Compound; Symmetry; Case; Theory; Remark; Result
gas-phase dissociative electron attachment e⁻ + TaCl(NMe2) → Ta(NMe2)⁻ + Cl; -; -; ωB97M-V//ωB97X-D3(BJ); "not checked against measurements; a ground state's spin is unsure; spin-contaminated"; minimum energy thermochemically required for the reaction at 0 K 4.90 eV
a-InGaZnO (In:Ga:Zn = 3:1:2); -; "O atom (bonded to 2 In and 1 Ga; 3.38 Å from the defect) at interstitial H (charge +1; as a hydroxyl; nearest metals In at 2.6 Å, In at 2.6 Å, In at 2.7 Å, In at 3.1 Å and In at 3.3 Å)"; r2SCAN; "not checked against measurements; a learned potential made the glass; without the cell's charged background, about 0.2 eV higher per unit of positive charge; with the core hole its sign may differ"; "initial-state O 1s core-level binding energy shift relative to the O average in the defect-free film -0.27 eV; initial-state O 1s core-level binding energy shift relative to the same atom in the defect-free structure 0.04 eV"
HCl-modified Si(100) (3.4 HCl nm⁻² added to the bare p(2×2) buckled-dimer surface); -; recoil ejection of SiCl from the surface, surface-normal impulse toward the vacuum on all of SiCl, linked to the slab by 3 Si–Si bonds, its Si located 1.95 Å below the uppermost atom, 1.18 nm² cell at 0 K; r2SCAN; Bader's method divides the host's own bonds unreliably; "pre-recoil Bader charge QB of the Si that receives the kick 0.63 e; average QTAIM charge of the Si atoms directly bonded to it before the impulse 0.25 e"
InGaZnO4 with an amorphous structure; -; "O atom (bonded to 1 In, 1 Ga and 1 Zn; 2.97 Å from the defect) at an O vacancy (charge +2; the missing O was bonded to 2 Ga and 1 Zn; nearest metals Zn at 1.9 Å, Ga at 2.1 Å, Ga at 2.7 Å, In at 3.6 Å and Ga at 3.8 Å)"; r2SCAN; "such values missed their lab check; a learned potential made the glass; includes a lasting rearrangement of the glass"; "¹⁷O quadrupolar coupling constant C_Q 4.71 MHz; asymmetry parameter η of the electric field gradient tensor 0.23"
bare Mo(110) surface relative to amorphous TiO2 with 4.1 OH nm⁻²; -; "initial uptake of MoO2Cl2 after the inhibitor 3-hexyne (100 Pa; a full layer wherever it stays), P_prec = 10 Pa"; transition-state theory on rev-vdW-DF2//r2SCAN+rVV10 (no better than guessing on published processes); "this method missed its lab check on sticking probabilities; first steps on ideal surfaces, not a film's selectivity; one patch of a glass that a learned potential made; this approach missed its lab check on selectivity; uptake on Mo(110) is rough; uptake on TiO2 is rough"; "log10 of the uptake rate ratio of Mo(110) to TiO2 at 250 °C -7.7; log10 of the uptake rate ratio of Mo(110) to TiO2 at 400 °C -6.6; log10 of the uptake rate ratio of Mo(110) to TiO2 at 550 °C -5.5"
the aqueous equilibrium [Pd(NH2OH)(H2O)3]²⁺ ⇌ [Pd(NH2OH)(OH)(H2O)2]⁺ + H⁺; -; ligand, in any protonation state: hydroxylamine; ωB97M-V/SMD//B3LYP-D4 with 12 explicit outer waters plus a DLPNO-CCSD(T) correction found without them; "the same calculation in ωB97M-V/SMD missed its lab check; the method's mean absolute error on like measurements is 1.9 log units; a structure keeps a stray imaginary mode"; −log₁₀ Ka (T = 25 °C) 1.6
bare Pt(111); -; "surface Pt atom (bonded to 9 Pt, and to Cl of the adsorbate; level with the adsorbate-free surface's top heavy atom; one of 3 alike) beside reacted SiMe3Cl (split into C3H9Si (on Pt) and Cl (on Pt)), coverage 0.94 per nm²"; PBEsol ΔSCF on r2SCAN+rVV10 geometries; "its lab check passed, but had no case like this; other products may be lower"; "Pt 4f7/2 core-level binding energy relative to EF (calibrated against one experimental peak) 70.94 eV; Pt 4f7/2 binding energy shift relative to the substrate peak -0.12 eV"
HfN; #225; hydrogen atoms randomly occupying nitrogen lattice sites, defect-to-lattice-site ratio 2.9:100, corresponding to 6% of the nitrogen positions; r2SCAN on PBEsol geometries; -; DOS at EF 0.30 states/(eV atom)
clean Cu(111); -; "reaction HexSH → C6H13S* + H* (by S-H scission; HexSH = hexanethiol), simulation cell cross-section 0.88 nm²"; r2SCAN+rVV10; -; "S–H separation at the saddle point for the bond that breaks 1.67 Å; lower bound on the imaginary frequency of the transition state 914 cm⁻¹; ZPE(TS) − ZPE(separated reactants) -0.17 eV"
N solute at the bcc Mo Σ3 (110) twist boundary; -; 1.19 at/nm² of solute; RPBE; the same calculation in r2SCAN missed its lab check; min. E_seg, E(most stable segregation site) − E(most stable site in bulk Mo) -1.26 eV
Ru(0001), with a quarter layer of O in hcp hollows (2×2); -; Cl atom (bonded to 3 Ru of the surface) of reacted MoOCl4 (split into Cl3MoO (on O and Ru) and Cl (on Ru)), coverage 0.99 per nm²; RPBE ΔSCF on r2SCAN+rVV10 geometries; "its lab check passed, but had no case like this; other products may be lower"; Cl 2p3/2 core-level binding energy relative to EF (calibrated against one experimental peak) 198.51 eV
interstitial H in amorphous In-Ga-Zn oxide (In:Ga:Zn = 5:1:6); -; mean over sites; HSE06 (relaxed in HSE06); "a learned potential made the glass; not checked against measurements; some of its traps are shallow in r2SCAN, and may ionise in a larger cell"; reaction energy ΔE for converting the hydride to OH beside two trapped electrons in the -1 charge state -0.50 eV
a-InGaZnO (In:Ga:Zn = 1:1:2); -; "Zn atom (bonded to 4 O; 3.91 Å from the defect) at interstitial H (charge -1; as a hydroxyl; nearest metals Zn at 2.4 Å, Zn at 2.4 Å, Zn at 2.5 Å, Ga at 2.8 Å and In at 3.0 Å)"; LAK on r2SCAN geometries; "such values missed their lab check; a learned potential made the glass; it may ionize in a larger cell; metals trap two of the electrons, and in HSE06 such forms are almost never as stable as charge +1"; C_Q (e²qQ/h) of ⁶⁷Zn 20.3 MHz
gas-phase dissociative ionization e⁻ + Mo(NCMe) → Mo + MeCN⁺ + 2 e⁻; -; NCMe: acetonitrile; PBE0-D3(BJ)//ωB97X-D3(BJ); not checked against measurements; minimum energy thermochemically required for the reaction at 0 K 12.51 eV
Ge(001)-(2×1)-H surface; -; reaction SiCl2(g) + H* → SiHCl2* (insertion in a surface bond) at a surface Ge atom, periodic surface cell, 2.56 nm²; r2SCAN+rVV10; -; "zero-point correction to Ea from the adsorbed state -0.02 eV; ΔZPE of the transition state relative to the separated reactants -0.01 eV; zero-point vibrational energy (ZPVE) correction to the adsorption energy of the reactant before it reacts 0.02 eV; zero-point vibrational energy (ZPVE) correction to the reaction energy of the product relative to the separated reactants 0.08 eV"
Si DB with N_2O backbonding near the Si4O5N2/Si(001) interface; -; distance from interface 1 into the amorphous Si4O5N2: 4.1 Å; HISS; "one site in one model; shallow levels aren't counted"; "stable defect charge at EF − EV = 0, with EV that of Si 1 e; equilibrium defect charge for the Fermi level at EC of Si 0.00 e"
O vacancy near the interface of SiO2 on Si-strained Si0.5Ge0.5(001); -; within a-SiO2, 0.7 Å beyond interface 2, first shell of 2 Si; HSE06; "one site in one model; this method missed its lab check"; effective correlation energy U_eff at charge state +1 -1.57 eV
amorphous In-Ga-O with In:Ga = 1:1; -; O atom (neighbours In at 2.07 Å (which has 5 O), In at 2.07 Å (6 O), In at 2.08 Å (6 O)), non-defective cell, melt-quench realization 2; HSE06 ΔSCF on r2SCAN geometries; "not checked against measurements; a learned potential made the glass"; O 1s core-level binding energy shift relative to the O average in the defect-free film -0.52 eV
rearranged bare monoclinic HfO2(001) after replacement of 0.9 O/nm² with 2 Cl each; -; reaction O(surface) + Cl2(g) → 2 Cl(surface) + 1/2 O2(g), 1.05 nm^2 surface supercell; HSE06//r2SCAN+rVV10; not checked against measurements; average ΔE of reaction over the coverage range from zero to the present coverage -1.94 eV
Si3N4 on polar Al0.25Ga0.75N surfaces; -; "Al atom (bonded to 1 H at 1.60 Å and 3 N at 1.91 to 1.92 Å; 0.7 Å into the Al0.25Ga0.75N from the interface at the metal face (0001) of Al0.25Ga0.75N) in a stack"; HSE06; one small model of the interface; q_Al (IAO, ground state) 0.92 e
Σ25 (534)[11-2] symmetric tilt grain boundary in rock-salt TiN; -; -; PBEsol + Landauer transport; the same calculation in r2SCAN missed its lab check on pure metals' clean boundaries; "area-specific resistance 1.05 fΩ m²; mean electron reflection probability 57.9 %; area-normalized Landauer conductance 0.5497 ×10¹⁵ S/m²"
layered hexagonal phase of GaN with a scandium cation fraction of 33.3%, constrained to stay flat; -; in-plane cell vectors of the wurtzite phase's (0001) plane scaled by -1% biaxial strain, one special quasi-random Ga32Sc16N48 cell; r2SCAN; not checked against measurements; energy above the wurtzite film 382.0 meV per formula unit
(101) surface of α-cristobalite SiO2 bearing 2.4 trimethylsiloxy and 2.4 OH groups per square nanometer; -; "O atom (in a molecule with no bond to the surface; bonded to C; accepting an H bond from O) of intact adsorbed acetic acid, adsorbed at an areal density of 0.61/nm²"; HSE06 ΔSCF on r2SCAN+rVV10 geometries; "not checked against measurements; one of several forms of this termination; at best metastable, as a reacted form is lower"; O 1s BE shift (reference: O attached to C in AcOH vapor) -1.09 eV
structural model 3 of SiO2 on (001)-oriented Si; -; "added S atom (bonded to 2 Si at 2.12 Å with an angle of 114°; 1.9 Å into the Si from the interface) at a regular Si-Si bond with added S (charge 0; 1.5 Å into the Si from the interface) in a stack"; PBEsol ΔSCF on HSE06 geometries; "atoms' shifts narrowly missed their lab check; one small model of the interface"; S 2p3/2 peak position in binding energy (zero at the Si VBM, one-point experimental calibration) 161.85 eV
aqueous conversion of [Ti(OH)4(H2O)2] and C6H8O7 into [Ti(C6H5O7)(OH)(H2O)2] with elimination of 3 H2O; -; ligand, in any protonation state: citrate; r2SCAN-D4/SMD//B3LYP-D4 with 12 explicit outer waters; not checked against measurements, and ωB97M-V/SMD's mean absolute error on binding constants is 1.8 log units; logarithm of the equilibrium constant (log_10 K) at 25 °C 12.5
gas-phase reaction SbH2(NHMe) → SbH3 + HN=CH2; -; -; PBE0-D3(BJ); not checked against measurements; "enthalpy of activation at 298 K (one step) 293.3 kJ mol⁻¹; one-step activation entropy at 298 K and 1 bar -9 J/(mol K)"
NiAl (CsCl prototype) with Al replaced by Ni at the Σ5 [001](310) STGB; -; 3.86 at/nm² of solute; r2SCAN; -; "shortest Ni–Al interatomic distance 2.29 Å; smallest distance between two Ni atoms 2.43 Å; Ni solute Bader net charge -0.58 e; additional expansion perpendicular to the boundary plane vs. the clean boundary -0.13 Å"
gas-phase dissociative electron attachment e⁻ + SiH2(OEt)2 → SiH(OEt)2 + H⁻; -; -; CCSD(T)//ωB97X-D3(BJ); not checked against measurements; minimum energy thermochemically required for the reaction at 0 K 3.35 eV
gas-phase reaction Ti(NMe2) → Ti + NMe2; -; -; CCSD(T)//PBE0-D3(BJ); "not checked against measurements; a ground state's spin is unsure; the program warned about an electronic state"; reaction enthalpy for bond cleavage at 298 K 269.8 kJ mol⁻¹
ZnMe2 adsorbed on bare NiSi(010), in the setting Pnma, whose b is the shortest axis; -; coverage 0.89 per nm², reacted: split into ZnCH3 (on Ni and Si) and CH3 (on Si), 1 Zn-C bond opened; rev-vdW-DF2; "not checked against measurements; the thin slab distorts; the surface is metastable, as it has a lower form; other products may be lower"; reactive adsorption energy E_ads vs. gas-phase adsorbate (more negative = stronger binding) -2.15 eV
perovskite-type SrTiO3 in which tin replaces 6 of the titanium atoms in 8 formula units; -; single SQS cell clamped at its stress-free shape and volume, P21 space group, pseudocubic setting with a ≤ b ≤ c, one domain, T = 0 K; PBEsol; "the same calculation in r2SCAN+rVV10 missed its lab check; omits the quantum motion that keeps real SrTiO3 non-polar"; "lowest principal static dielectric constant 22.0; intermediate principal static dielectric constant 22.9; static dielectric constant εs (largest principal component) 26.9"
molecular O2 interstitial defect in amorphous InZnO (In/Zn = 2/1); -; EF = E_CBM, with respect to O2(g), site bordering a void, geometry at charge 0: spin-triplet O2, both O atoms without metal bonds; HSE06 (relaxed in HSE06); "a learned potential made the glass; not checked against measurements, and a related check on crystals missed; without dispersion; one site in one model"; "E_f (q = 0) 0.56 eV; E_f (q = -1) -0.08 eV; E_f (q = -2) 0.21 eV"